First-principles data

Zr₉Si₁₅Ge₂C₂₂ (Cm) (distant pair) was studied in DFT (PBEsol) (remark: doubtful: the cells may differ in a second way, such as a distortion that only some of them made, so their differences needn't come from the stated change), where its energy change ΔE on forming the pair from isolated defects equals -1.976 eV. Within HSE06 hybrid DFT, the (110) surface of Sc5Co4Cu (P4/mmm) (6.5 Å film) is found to have a density of states within about 0.2 eV of the Fermi energy of 0.653 states/eV per atom. Within HSE12, the (001) surface of Au2CuSn4 (C2/m) (17.6 Å film) is found to have an E_vac − EF of 4.4 eV. The (010) surface of TiInF₅ (Imm2) (4.5-Å-thick slab) was studied in HSE06 hybrid DFT, where its VBM depth below vacuum equals 8.0 eV. Within optB86b-vdW, the point defect Ir_Si in ilmenite-type zinc metasilicate (R3̄) (substituted fraction x = 1/8) is found to have a total spin magnetic moment of the cell of 0.999 μB and a largest on-site spin moment of 0.588 μB. Within WC, the (112̄0) surface of PbLaSbO₆ (P312) (10.9-Å-thick slab) (remark: doubtful: it includes the strain energy of another functional's geometry) is found to have a specific surface energy of 1.1 J m-2. Within r2SCAN meta-GGA, the (100) surface of AgPd₈ (I4/mmm) (8.3-Å-thick slab) is found to have a mean nearest-neighbour (NN) spacing of 2.703 Å, a film thickness measured between the outermost atomic centers of 6.813 Å and a minimum atomic pair distance r_min of 2.692 Å. The point defect P_Ga⁰ (site 3 of 3) in Al₂Ga₃N₄P (Cm) (30-atom supercell) was studied in HSEsol, where its computed largest eigenvalue gap in the neighborhood of the Fermi level equals 1.470 eV and its computed occupied-unoccupied gap equals 1.470 eV. The point defect Taᵢ⁰ in Mo₃TaS₇Te (P3m1) (36-atom supercell) was studied in r2SCAN+SOC, where its density of states within about 0.4 eV of the Fermi energy equals 0.216 states/eV per atom. The point defect Ge_Sn in Ti₃SnO₇ (P2₁/m) (substituted fraction x = 1/4) was studied in HSE12s, where its computed largest eigenvalue gap in the neighborhood of the Fermi level equals 2.766 eV and its computed occupied-unoccupied gap equals 2.766 eV. Within BEEF-vdW, In₄Cu₄Pb₃Mg₃ (C2/m) is found to have a density of states within about 0.4 eV of the Fermi energy of 0.343 states/eV per atom. Ti₂CeO₆ (P3̄1m) was studied in HSE06 hybrid DFT, where its computed largest eigenvalue gap in the neighborhood of the Fermi level equals 3.433 eV and its computed occupied-unoccupied gap equals 3.433 eV. In experiments on Ti2CeO6 (C2/m), the band gap is 2.7 eV.